Computed values

Crystal	Case	Functional	Remark	Result
α-cristobalite SiO2(101) with 4.9 single silanols per nm²	band of the skeletal bend at C bonded to O and Ru (mixed with the skeletal bend at Ru bonded to six C and O; the highest in wavenumber of 3 such; 2 modes per cell) at the reacting site after the step Ru(chd)(CO)3 → Ru(chd)(CO)2* + CO (chd = 1,3-cyclohexadiene), 1.6 nm² cell	rev-vdW-DF2	such values missed their lab check in r2SCAN+rVV10; the product may have lower forms	intensity-weighted band center in the harmonic approximation 557 cm^-1
dissociation of adsorbed SiH<sub>3</sub>N(CH<sub>3</sub>)<sub>2</sub> into adsorbed SiH<sub>2</sub>N(CH<sub>3</sub>)<sub>2</sub> and H on the Cl-covered, Si-terminated TaSi<sub>2</sub>(10-12) surface (7.9 Cl nm⁻²)	1.53 nm² surface supercell	harmonic transition-state theory on optB88-vdW//rev-vdW-DF2	the same calculation in rev-vdW-DF2 missed its lab check on clean surfaces' barriers; the layer has a lower arrangement that the search missed; the surface itself rearranges; the layer rearranges into a higher form than its reference, and a lower one may exist; may include a further rebuilding of the surface; any barrier to entering the layer is left out; may be too fast, as any rise to the separated fragments isn't counted	log10(reaction probability per collision from the gas) at 300 °C, site blocking by the layer ignored -2.7
reaction MoCp2Cl2* → MoCp2Cl* + Cl* on Mo(110)	-	harmonic transition-state theory on optB88-vdW//rev-vdW-DF2	the same calculation in rev-vdW-DF2 missed its lab check on barriers; an adsorbate's ring lies on the surface, and has nearly left its metal; it probably has a faster way to split; further bonds break past the saddle	log10 of the reverse rate constant in s⁻¹ at 300 °C, per site at unit coverages -16.6
gaseous MoF5(NiPr2)⁺	doublet, cation of: (diisopropylamido)pentafluoromolybdenum	ωB97X-D3(BJ)	the ion is at best metastable	E<sub>ZPE</sub> 5.699 eV
B diffusion along the coincidence interface of Mo(110) with Ti-terminated TiN(111)	matched at 14:13 surface cells, rotated by 0.8°, TiN strained by 0.2% and -2.7%	RPBE	the same calculation in r2SCAN missed its lab check; an idealized interface	diffusion activation energy along [-111], including any defect formation 2.12 eV; diffusion activation energy along [1-12], including any defect formation 2.12 eV; activation energy in the easiest direction minus the bulk value 0.92 eV; E<sub>a</sub>,gb(min) − E<sub>a</sub>,bulk + ΔE<sub>seg</sub> -0.81 eV
bare Pt(111)	ordered monolayer of the alkyne C14H26 (R-C≡CH → RCC* + ½ H2, R = dodecyl), 5 molecules per nm², 1 per cell	r2SCAN+rVV10 on rev-vdW-DF2 geometries	this kind of calculation missed its lab check; such changes were mostly too negative	coating-induced work function change -2.31 eV
hydroxylated (001) surface of anatase TiO<sub>2</sub> with 4.7 terminal OH groups per nm²	surface Ti atom (bonded to 5 O, and to N of the adsorbate; 1.5 Å below the adsorbate-free surface's top heavy atom) beside intact adsorbed pyridine, surface coverage 0.78 nm⁻²	PBEsol ΔSCF on r2SCAN+rVV10 geometries	the real surface's full reconstruction is left out; its calibration, in a metal, may not carry over; less sure for a transition metal in a compound	Ti 2p3/2 binding energy (referenced to the vacuum level of the adsorbate-free surface, calibrated to one measured line) 462.98 eV
non-crystalline In–Ga–Zn oxide with [In]:[Ga]:[Zn] = 1:2:1	Ga atom (bonded to 5 O; to 4 O without the defect; 2.51 Å from the defect) at interstitial H (charge +1; as a hydroxyl; nearest metals Ga at 2.5 Å, Ga at 2.5 Å, Zn at 2.9 Å, In at 3.0 Å and In at 4.0 Å)	DFT (r2SCAN)	such values missed their lab check; a learned potential made the glass; includes a lasting rearrangement of the glass; the sign means little, as η is near 1	C_Q(⁷¹Ga) 20.2 MHz; EFG tensor asymmetry 0.98